{"compound": "rhombohedral copper chromium disulfide", "space_group": "R3m, No. 160", "system": "point defect Mn_Cr, 1 in 7", "method": "r²SCAN", "total spin moment per cell [Bohr magnetons]": 22, "max. atomic spin moment ms [Bohr magnetons]": 3.887}
{"compound": "monoclinic Al3PAsSb", "space_group": "Cm, No. 8", "system": "point defect V_Al^{0} (next to 1 As, 1 P and 2 Sb), 54-atom cell", "method": "PBE+D3(BJ)", "remark": "doubtful", "total spin moment per cell [Bohr magnetons]": 0.000, "max. atomic spin moment ms [Bohr magnetons]": 0.000}
{"compound": "rhombohedral GaAl5N6 (gallium aluminum nitride)", "space_group": "R3, No. 146", "system": "point defect Ge_Ga, 1 in 4", "method": "GGA-PBE", "total spin moment per cell [Bohr magnetons]": 0.924, "max. atomic spin moment ms [Bohr magnetons]": 0.193}
{"compound": "BiSb3Se4Te2", "system": "point defect I_Se (site 4 of 4) in a sheet, 1 in 8", "method": "GGA-PBEsol", "remark": "doubtful", "total spin moment per cell [Bohr magnetons]": 0.277, "max. atomic spin moment ms [Bohr magnetons]": 0.015}